crystal & symmetry & case & functional & mean bond length at the Ta site for 6-fold coordination [angstrom] \\
\hline
Ta4AsP3 & Cm & - & PBE & 2.563 \\
Na$_2$TaNbO$_6$ & Pmm2 & periodic 2/2 multilayer & r²SCAN & 1.983 \\